Computed values

[GGA-PBEsol] NaLi2BiBr6 in No. 146: c13 = 13.98 GPa, c33 = 30.82 GPa, c44 = 8.88 GPa, Voigt-Reuss-Hill Poisson ratio ν_VRH = 0.314, longitudinal wave speed cL in a polycrystal = 2.713 km/s, aggregate shear-wave velocity VS = 1.413 km/s
[GGA-PBEsol] Mg3Cd3S4Te2 in No. 156: c13 = 34.63 GPa, c33 = 82.83 GPa, c44 = 11.88 GPa, Voigt-Reuss-Hill Poisson ratio ν_VRH = 0.362, longitudinal wave speed cL in a polycrystal = 4.138 km/s, aggregate shear-wave velocity VS = 1.925 km/s
[PBEsol+D3(BJ)] InGaAlAs3 in No. 156: c13 = 39.98 GPa, c33 = 137.1 GPa, c44 = 30.96 GPa, Voigt-Reuss-Hill Poisson ratio ν_VRH = 0.285, calculated Vickers hardness (empirical relation) = 5.345 GPa, longitudinal wave speed cL in a polycrystal = 4.833 km/s
[GGA-PBEsol] NiCu2Si in I4/mmm: c13 = 142.2 GPa, c33 = 265.2 GPa, c44 = 86.13 GPa, Voigt-Reuss-Hill Poisson ratio ν_VRH = 0.366
[GGA-PBEsol] YSc2In3N6 in No. 156: c13 = 98.27 GPa, c33 = 349.1 GPa, c44 = 90.51 GPa, Voigt-Reuss-Hill Poisson ratio ν_VRH = 0.258, longitudinal wave speed cL in a polycrystal = 6.974 km/s, aggregate shear-wave velocity VS = 3.981 km/s
[GGA-PBEsol] AuAg2Zn in No. 119: c13 = 121.1 GPa, c33 = 148.9 GPa, c44 = 45.45 GPa, free-carrier plasma energy averaged over all directions = 8.663 eV, ħω_p,ab = 8.424 eV, c-axis Drude plasma frequency = 9.121 eV
[GGA-PBEsol] MgCdZn2Se4 in P-42m: c13 = 48.48 GPa, c33 = 77.24 GPa, c44 = 27.56 GPa, Voigt-Reuss-Hill Poisson ratio ν_VRH = 0.339, longitudinal wave speed cL in a polycrystal = 4.127 km/s, aggregate shear-wave velocity VS = 2.035 km/s
[GGA-PBEsol] NbGe2 in No. 139: c13 = 79.21 GPa, c33 = 337.2 GPa, c44 = 157.9 GPa, Voigt-Reuss-Hill Poisson ratio ν_VRH = 0.184, longitudinal wave speed cL in a polycrystal = 6.248 km/s, aggregate shear-wave velocity VS = 3.888 km/s
[rVV10] MoVS3Se in No. 156: c13 = 14.09 GPa, c33 = 54.90 GPa, c44 = 11.17 GPa, largest on-site spin moment = 0.773 Bohr magnetons, Voigt-Reuss-Hill Poisson ratio ν_VRH = 0.261
[GGA-PBEsol] Ag2HgGeS4 in No. 82: c13 = 58.40 GPa, c33 = 76.71 GPa, c44 = 22.37 GPa, Voigt-Reuss-Hill Poisson ratio ν_VRH = 0.383, longitudinal wave speed cL in a polycrystal = 3.913 km/s, aggregate shear-wave velocity VS = 1.706 km/s
[GGA-PBEsol] ScSe in No. 194: c13 = 75.71 GPa, c33 = 157.1 GPa, c44 = 80.25 GPa, Voigt-Reuss-Hill Poisson ratio ν_VRH = 0.256, longitudinal wave speed cL in a polycrystal = 5.583 km/s, aggregate shear-wave velocity VS = 3.196 km/s
[HSE06+D3(BJ)] Sr2GeI6 in No. 166: c13 = 10.36 GPa, c33 = 24.13 GPa, c44 = 7.92 GPa, Voigt-Reuss-Hill Poisson ratio ν_VRH = 0.276
[GGA-PBEsol] B4CO4 in No. 82: c13 = 139.7 GPa, c33 = 461.3 GPa, c44 = 278.8 GPa, Voigt-Reuss-Hill Poisson ratio ν_VRH = 0.166, longitudinal wave speed cL in a polycrystal = 12.94 km/s, aggregate shear-wave velocity VS = 8.192 km/s
[r²SCAN] Rb2NaInF6 in I4/m (remark: doubtful): c13 = 23.50 GPa, c33 = 86.50 GPa, c44 = 22.06 GPa, Voigt-Reuss-Hill Poisson ratio ν_VRH = 0.260, longitudinal wave speed cL in a polycrystal = 4.257 km/s, aggregate shear-wave velocity VS = 2.425 km/s
[GGA-PBEsol] RuPt2Au in No. 123: c13 = 205.0 GPa, c33 = 322.5 GPa, c44 = 77.32 GPa, free-carrier plasma energy averaged over all directions = 6.183 eV, ħω_p,ab = 6.600 eV, c-axis Drude plasma frequency = 5.252 eV
[GGA-PBEsol] BaCuAs in No. 187: c13 = 28.20 GPa, c33 = 100.1 GPa, c44 = 31.58 GPa, Voigt-Reuss-Hill Poisson ratio ν_VRH = 0.240, longitudinal wave speed cL in a polycrystal = 4.149 km/s, aggregate shear-wave velocity VS = 2.426 km/s
[GGA-PBEsol] Cd3Hg2Zn2S7 in No. 160: c13 = 46.50 GPa, c33 = 112.1 GPa, c44 = 16.95 GPa, Voigt-Reuss-Hill Poisson ratio ν_VRH = 0.362, longitudinal wave speed cL in a polycrystal = 4.019 km/s, aggregate shear-wave velocity VS = 1.869 km/s
[GFN1-xTB (tight binding)] B3N2As in No. 155 (remark: doubtful: it relaxed to a cell whose proportions differ from the given one's by over 8%): c13 = 16.78 GPa, c33 = 47.43 GPa, c44 = 3.84 GPa, Voigt-Reuss-Hill Poisson ratio ν_VRH = 0.270
[GGA-PBEsol] SrGeP2 in No. 122: c13 = 32.39 GPa, c33 = 48.51 GPa, c44 = 15.85 GPa, Voigt-Reuss-Hill Poisson ratio ν_VRH = 0.360, longitudinal wave speed cL in a polycrystal = 4.330 km/s, aggregate shear-wave velocity VS = 2.023 km/s
[GGA-PBEsol] LaAuNiZn in No. 160: c13 = 67.29 GPa, c33 = 119.5 GPa, c44 = 27.14 GPa, free-carrier plasma energy averaged over all directions = 4.651 eV, ħω_p,ab = 5.103 eV, c-axis Drude plasma frequency = 3.578 eV
[HSE06+D3(BJ)] Ba2GeI6 in No. 166: c13 = 10.45 GPa, c33 = 20.94 GPa, c44 = 7.92 GPa, Voigt-Reuss-Hill Poisson ratio ν_VRH = 0.291
[HSE] CaLaZn in I4mm: c13 = 19.34 GPa, c33 = 46.51 GPa, c44 = 21.52 GPa, Voigt-Reuss-Hill Poisson ratio ν_VRH = 0.213, longitudinal wave speed cL in a polycrystal = 3.576 km/s, aggregate shear-wave velocity VS = 2.160 km/s
[rVV10] PbCdSe2 in No. 160: c13 = 23.25 GPa, c33 = 77.19 GPa, c44 = 5.81 GPa, Voigt-Reuss-Hill Poisson ratio ν_VRH = 0.379
[GGA-PBEsol] CdScSe2 in No. 166: c13 = 34.61 GPa, c33 = 104.5 GPa, c44 = 27.17 GPa, free-carrier plasma energy averaged over all directions = 3.297 eV, ħω_p,ab = 2.539 eV, c-axis Drude plasma frequency = 4.441 eV
[GGA-PBEsol] CuAl3Sb2Te2 in No. 115: c13 = 43.52 GPa, c33 = 79.36 GPa, c44 = 34.85 GPa, Voigt-Reuss-Hill Poisson ratio ν_VRH = 0.292, longitudinal wave speed cL in a polycrystal = 4.378 km/s, aggregate shear-wave velocity VS = 2.374 km/s
[GGA-PBEsol] CsZnAs in No. 187: c13 = 8.76 GPa, c33 = 52.77 GPa, c44 = 13.83 GPa, Voigt-Reuss-Hill Poisson ratio ν_VRH = 0.234, longitudinal wave speed cL in a polycrystal = 3.506 km/s, aggregate shear-wave velocity VS = 2.066 km/s
[GGA-PBEsol] Na3LiSe2 in No. 115: c13 = 15.88 GPa, c33 = 49.93 GPa, c44 = 10.88 GPa, Voigt-Reuss-Hill Poisson ratio ν_VRH = 0.286, longitudinal wave speed cL in a polycrystal = 4.102 km/s, aggregate shear-wave velocity VS = 2.246 km/s
[HSE] MgScCu in No. 107: c13 = 45.75 GPa, c33 = 86.29 GPa, c44 = 50.02 GPa, Voigt-Reuss-Hill Poisson ratio ν_VRH = 0.237, longitudinal wave speed cL in a polycrystal = 5.371 km/s, aggregate shear-wave velocity VS = 3.155 km/s
[GGA-PBEsol] LaCuZn2 in No. 160: c13 = 52.98 GPa, c33 = 85.14 GPa, c44 = 17.73 GPa, free-carrier plasma energy averaged over all directions = 4.514 eV, ħω_p,ab = 5.058 eV, c-axis Drude plasma frequency = 3.154 eV
[GGA-PBEsol] ZrGe5N8 in R-3m: c13 = 106.9 GPa, c33 = 370.2 GPa, c44 = 121.0 GPa, Voigt-Reuss-Hill Poisson ratio ν_VRH = 0.243, longitudinal wave speed cL in a polycrystal = 7.796 km/s, aggregate shear-wave velocity VS = 4.540 km/s
[HSE] MgY2Zn in P4/mmm: c13 = 46.34 GPa, c33 = 52.92 GPa, c44 = 51.03 GPa, Voigt-Reuss-Hill Poisson ratio ν_VRH = 0.303, longitudinal wave speed cL in a polycrystal = 4.262 km/s, aggregate shear-wave velocity VS = 2.266 km/s
[r²SCAN] BaSr3S4 in P4/mmm: c13 = 18.54 GPa, c33 = 112.8 GPa, c44 = 24.60 GPa, Voigt-Reuss-Hill Poisson ratio ν_VRH = 0.237, longitudinal wave speed cL in a polycrystal = 4.955 km/s, aggregate shear-wave velocity VS = 2.910 km/s